Crystal & Space group & Functional & Result \\
\hline
Ti$_2$PtN & R-3m & r2SCAN meta-GGA & Fermi-level density of states g(E$_F$) in the presence of SOC 0.55 per eV per atom; atomization energy per atom with SOC 6.20 eV atom⁻¹ \\
Ba2BiSbS5 & Cmc21 & r²SCAN+rVV10 & Fermi-level density of states g(E$_F$) in the presence of SOC 0.03 per eV per atom \\
Hf$_2$FeAs$_2$ & P6$_3$/mmc & r2SCAN meta-GGA & Fermi-level density of states g(E$_F$) in the presence of SOC 0.49 per eV per atom \\
TiBiSb & Ima2 & r2SCAN meta-GGA & Fermi-level density of states g(E$_F$) in the presence of SOC 0.34 per eV per atom \\
Ba3Pt2Ag2Zn4 & P-3m1 & r2SCAN meta-GGA & Fermi-level density of states g(E$_F$) in the presence of SOC 0.33 per eV per atom \\
CaIn$_4$Bi$_2$ & P2$_1$/c & r²SCAN+rVV10 & Fermi-level density of states g(E$_F$) in the presence of SOC 0.37 per eV per atom \\
Cs3PaNp2Se6 & C2/m & r²SCAN+rVV10 & Fermi-level density of states g(E$_F$) in the presence of SOC 0.40 per eV per atom \\
Hf$_2$Fe$_2$Al & Cmmm & r2SCAN meta-GGA & Fermi-level density of states g(E$_F$) in the presence of SOC 0.58 per eV per atom; atomization energy per atom with SOC 5.13 eV atom⁻¹ \\
Ta$_6$CrRh & I4/mmm & r2SCAN meta-GGA & Fermi-level density of states g(E$_F$) in the presence of SOC 0.59 per eV per atom; atomization energy per atom with SOC 6.86 eV atom⁻¹ \\
Sr$_4$Pt$_3$Au & Pmm2 & r2SCAN meta-GGA & Fermi-level density of states g(E$_F$) in the presence of SOC 0.29 per eV per atom \\
Ca11SnSb9 & Iba2 & r²SCAN+rVV10 & Fermi-level density of states g(E$_F$) in the presence of SOC 0.32 per eV per atom \\
Zr$_2$V$_6$Sb$_9$ & P4/nmm & r2SCAN meta-GGA & Fermi-level density of states g(E$_F$) in the presence of SOC 0.54 per eV per atom \\